Calculated properties

With r2SCANh, we obtain for CaV3O8 (space group C2/m) a computed E$_{g}$ (direct) of 1.85 eV, a mass per unit volume of 3.36 g/cm3 and a ΔE vs. competing phases of 17 meV per atom.
Calculations on NiZr$_{4}$P (space group I422, tetragonal) with r2SCAN yield a mass per unit volume of 6.82 g/cm3, a cohesive energy of 5.88 eV per atom and a DOS at the Fermi level of 1.03 per eV per atom.
Calculations on YCsTe$_{4}$ (space group P4/nbm, tetragonal) with HSE06 yield a computed band-gap energy of 0.70 eV.
With PBEsol, we obtain for InCo (space group P4/nmm, tetragonal) a mass per unit volume of 8.00 g/cm3, a ΔE vs. competing phases of 172 meV per atom and a DOS at the Fermi level of 0.87 per eV per atom.
Calculations on the (10-11) surface of BaMn2Bi2 (space group P-3m1) with r2SCAN yield an ionization potential (IP) of 3.80 eV.
With r2SCAN+U, we obtain for V3O7 (space group C2/c) a volume per atom of 12.2 Å³/atom.
With HSE06, we obtain for podlesnoite (BaCa$_{2}$C$_{2}$O$_{6}$F$_{2}$) a formation energy of -2.75 eV per atom.
Calculations on CuMoO4-III (space group P-1) with r2SCAN yield a G-modulus of 53 GPa and a Young's modulus E of 137 GPa.